DFT results

compound & space group & system & functional & remark & result \\
\hline
HfTe6TiZr & P312 & - & BEEF-vdW & - & density of states within about 0.4 eV of the Fermi level 0.464 states/eV per atom \\
La3Sb4Sc4Y & I4mm & shear strain of +5.4% between the [001] and [100] directions & MVS & - & density of states within about 0.4 eV of the Fermi level 0.883 states/eV per atom \\
Mo3Nb2Si & Cmmm & - & r2SCAN & - & density of states within about 0.4 eV of the Fermi level 0.701 states/eV per atom; highest zone-centre vibration of the computed cell 307.2 cm⁻¹; energy of mixing from Nb5Si and Mo5Si in the Cmmm structure -44.26 meV/atom \\
Mg2LaYZn4In2 & C222 & - & r2SCAN+SOC & - & density of states within about 0.4 eV of the Fermi level 0.476 states/eV per atom; energy of mixing from MgLaZn2In and MgYZn2In in the I-4m2 structure 3.220 meV/atom \\
Al3FeMnZn & I4/mmm & - & AM05 & - & density of states within about 0.4 eV of the Fermi level 0.763 states/eV per atom; spin polarisation near the Fermi level -50.76 %; largest spin moment on one atom 1.250 μB \\
AlAu2Cu9 & P-3m1 & - & BLYP & - & density of states within about 0.4 eV of the Fermi level 0.326 states/eV per atom \\
Nb6CN5 & P-6m2 & - & HSE06 & - & density of states within about 0.4 eV of the Fermi level 0.216 states/eV per atom \\
FeNi2Te3 & R-3c & - & r2SCAN+rVV10 & - & density of states within about 0.4 eV of the Fermi level 0.758 states/eV per atom; spin polarisation near the Fermi level -19.75 %; largest spin moment on one atom 2.924 μB \\
GaRhTiW & Imm2 & - & LDA & - & density of states within about 0.4 eV of the Fermi level 1.227 states/eV per atom \\
Ta3NbC2Se4 & Cm & - & r2SCAN+D3(BJ)+SOC & - & density of states within about 0.4 eV of the Fermi level 0.209 states/eV per atom \\
Ca3GaO & Pm-3m & - & r2SCAN & - & density of states within about 0.4 eV of the Fermi level 0.529 states/eV per atom \\
1T-VS2 & P-3m1 & - & r2SCAN+SOC & - & density of states within about 0.4 eV of the Fermi level 0.537 states/eV per atom; largest spin moment on one atom 1.157 μB; largest orbital moment on one atom, in size 0.013 μB \\
Ru2Sc3Tl & P4/mmm & - & HSE06 & - & density of states within about 0.4 eV of the Fermi level 0.345 states/eV per atom \\
SrAuO2 & R-3m & - & PBEsol & - & density of states within about 0.4 eV of the Fermi level 1.103 states/eV per atom; highest zone-centre vibration of the computed cell 679.2 cm⁻¹ \\
BCY & P-6m2 & - & vdW-DF-cx & - & density of states within about 0.4 eV of the Fermi level 0.129 states/eV per atom \\
Co6MnSn3Zr2 & Immm & - & r2SCAN & - & density of states within about 0.4 eV of the Fermi level 0.318 states/eV per atom; spin polarisation near the Fermi level 53.50 %; largest spin moment on one atom 3.642 μB \\
L12 Pt3Sn & Pm-3m & - & HSE06 & - & density of states within about 0.4 eV of the Fermi level 0.241 states/eV per atom \\
YGe2 & P21/m & - & r2SCAN & doubtful & density of states within about 0.4 eV of the Fermi level 0.362 states/eV per atom \\
Pd3Pt3Ta4 & Cmmm & - & LDA & - & density of states within about 0.4 eV of the Fermi level 0.676 states/eV per atom \\
AuCaPt2Y2 & I4mm & - & HSE06 & - & density of states within about 0.4 eV of the Fermi level 0.483 states/eV per atom; shear modulus (Hill average) 33.53 GPa; Young's modulus (Hill average) 88.25 GPa; highest zone-centre vibration of the computed cell 206.9 cm⁻¹; Poisson's ratio (Hill average) 0.316; longitudinal speed of sound in a polycrystal 3.517 km/s \\
LaNi2AsN & Cmcm & - & PBEsol & - & density of states within about 0.4 eV of the Fermi level 0.691 states/eV per atom \\
Ag2Al8RhTi & P422 & - & HSE06 & - & density of states within about 0.4 eV of the Fermi level 0.349 states/eV per atom \\
WZrMo2S8 & P-6m2 & - & HSE06+D3(BJ) & - & density of states within about 0.4 eV of the Fermi level 0.106 states/eV per atom \\
Al2InMg3Y6 & Immm & - & r2SCAN+SOC & - & density of states within about 0.4 eV of the Fermi level 0.575 states/eV per atom \\
AgAuCuSbSe4 & I-4 & - & PBEsol+D3 & - & density of states within about 0.4 eV of the Fermi level 0.423 states/eV per atom \\
AgCa10Cu & I4/mmm & - & r2SCAN & - & density of states within about 0.4 eV of the Fermi level 0.974 states/eV per atom; highest zone-centre vibration of the computed cell 180.8 cm⁻¹; energy of mixing from Ca5Ag and Ca5Cu in the P4/mmm structure 2.149 meV/atom \\
C5SiV4W2 & P3m1 & - & OFR2 & - & density of states within about 0.4 eV of the Fermi level 0.640 states/eV per atom \\
Sc3SiC & Pm-3m & - & MS-B86bl & - & density of states within about 0.4 eV of the Fermi level 0.442 states/eV per atom \\
HfRh2Ta & P-1 & - & r2SCAN & - & density of states within about 0.4 eV of the Fermi level 0.590 states/eV per atom; shear modulus (Hill average) 51.15 GPa; Young's modulus (Hill average) 142.0 GPa; highest zone-centre vibration of the computed cell 211.1 cm⁻¹; Poisson's ratio (Hill average) 0.388; longitudinal speed of sound in a polycrystal 4.479 km/s \\
Ge8Pb3Si5 & R3m & with the lattice vectors of Sn3Si5Ge8 & HSE06 & - & density of states within about 0.4 eV of the Fermi level 0.090 states/eV per atom \\
1T-PdSe2 & - & - & LDA & - & density of states within about 0.4 eV of the Fermi level 0.409 states/eV per atom \\
NY5 & C2/m & - & vdW-DF3-opt2 & - & density of states within about 0.4 eV of the Fermi level 1.085 states/eV per atom \\